First-principles data

r2SCAN+rVV10 run on AgPSe in Pnma finished: mean atomic volume = 22.4 A^3/atom
r2SCAN+rVV10 run on CePt2In6Pb in I4/mmm (remark: the magnetic order is undecided) finished: net magnetization = 0.00 μB/atom
r2SCAN run on CaCu9Sn4 in I4/mcm, (001) slab finished: γ_surf = 0.81 J m⁻²
r2SCAN run on LiZr36 in P-3m1, spin-unpolarized finished: density = 6.34 g cm⁻³, cohesion energy = 5.50 eV/atom, density of states at the Fermi level = 0.948 per eV per atom
r2SCAN run on Gd3Zn11 in Immm, (121) slab finished: γ_surf = 1.31 J m⁻²
r2SCAN run on Pt9Ga3B4 in P-62c, neutral vacancy on the gallium sublattice (V_Ga) finished: change in total cell magnetization due to one vacancy = 0.00 Bohr magnetons
r2SCAN run on Sr9Sn3O2 in P-3m1 finished: density = 4.57 g cm⁻³, ΔE vs. competing phases = 49 meV atom⁻¹, cohesion energy = 3.58 eV/atom
r2SCAN+rVV10 run on CoTaTe2 in P21/c finished: net magnetization = 0.00 μB/atom
r2SCAN run on ZrTa2C3 in Immm, (010) surface finished: r²SCAN adsorption energy of F = -1.567 eV
r2SCAN+D4 run on As2SeS2 in P21/c finished: exfoliation energy = 17.0 meV Å⁻²
HSE06 run on inverse perovskite Ba3GeO in Pnma finished: mean atomic volume = 31.1 A^3/atom
r2SCAN+U with 2.7 eV on V run on CrVMoO7 in P-1, element: O, u: V 2.7 finished: surface V_O formation energy = 3.83 eV
RPA, on RPBE's structures run on Hf3Cu4Ge2 in P-62m, (10-11) surface finished: RPA adsorption energy of CO = -1.77 eV
r2SCAN+U run on Ca16GeMo15O48 in P-1 finished: density = 5.09 g cm⁻³, ΔE vs. competing phases = 13 meV atom⁻¹
HSE06 run on NaCrSi2O6 in C2/c finished: calculated E_g (direct) = 4.96 eV, density = 3.58 g cm⁻³, ΔE vs. competing phases = -21 meV atom⁻¹ [observed: density 3.56 g/cm³ (kosmochlor)]
the study of doping limits (r2SCAN, against HSE06's band edges) run on orthorhombic CZSiS finished: n-type doping limit below the conduction band minimum = 1.50 eV, p-type doping limit relative to the valence band maximum = 0.15 eV
r2SCAN run on Co16ZnSi15 in Fm-3m, (111) slab finished: γ_surf = 1.63 J m⁻²
the study of a defect (r2SCAN, against HSE06's band edges) run on InS (indium(II) sulfide) in I4/mmm, hydrogen in an interstitial position (H_i) finished: defect formation energy for a midgap Fermi level, minimized over the allowed atomic chemical potentials = 1.30 eV
r2SCAN run on LaPd5 in P6/mmm finished: density = 10.06 g cm⁻³, ΔE vs. competing phases = -36 meV atom⁻¹, cohesion energy = 4.66 eV/atom, density of states at the Fermi level = 1.00 per eV per atom
revTPSS run on SrCa7Mg4O12 in P3m1 finished: net magnetization = 0.00 μB/atom
r2SCAN+rVV10 run on Ag2In2TeS3 in C2, neutral vacancy on the sulfur sublattice (V_S), under sulfur-rich conditions finished: formation energy E_f = 1.90 eV
r2SCAN run on CaTi2O5 in Pbam, (111) slab finished: γ_surf = 1.08 J m⁻²
HSE06 run on CaYBiS4 in P2/m finished: calculated E_g (direct) = 2.12 eV, calculated band gap in the presence of spin-orbit coupling = 1.79 eV
r2SCAN run on YSn3 in Amm2 finished: density = 6.84 g cm⁻³, ΔE vs. competing phases = 118 meV atom⁻¹, cohesion energy = 3.84 eV/atom, density of states at the Fermi level = 0.45 per eV per atom
r2SCAN run on LaNi3PdGa in P2/m, (11-2) slab, spin-unpolarized finished: work function Φ = 3.89 eV
r2SCAN+rVV10 run on YSb3Te6 in R3m finished: formation energy per atom = -0.50 eV/atom
HSE06 run on CaGdAlO4 (calcium gadolinium aluminum oxide) in I4mm finished: calculated E_g = 4.98 eV [observed: CaGdAlO4 (I4/mmm): band gap 4.5 eV (single crystal)]
r2SCAN run on HfTa3C2 in P-3m1 finished: formation energy per atom = -0.69 eV/atom
a learned potential, in random cells that it relaxed and DFT didn't run on Co2AlGe2 in P-3m1, pair: Al Ge finished: ordering energy from a machine-learning potential, with cells relaxed by the potential rather than by DFT = -4 meV atom⁻¹
r2SCAN+rVV10 run on Rb2AgNbSe4 in Fddd finished: formation energy per atom = -1.08 eV/atom
r2SCAN+rVV10 run on DyRhIn in P-62m finished: modulus of elasticity in shear = 34 GPa, Young's modulus = 93 GPa
a calculation of effective masses (r2SCAN on HSE06's structure, without spin-orbit coupling) run on CuZn2GaSe4 in I-4 finished: splitting between the spin-up and spin-down conduction band minima = 0.00 eV, energy separation to the next conduction band at the CBM = 1.68 eV, minimum VB1–VB2 splitting over states near the VBM = 0.00 eV, hole effective mass in the lightest direction = 0.80 m_0, effective hole mass m_h* along the direction of largest mass = 0.92 m_0, absolute VBM offset between spin channels = 0.00 eV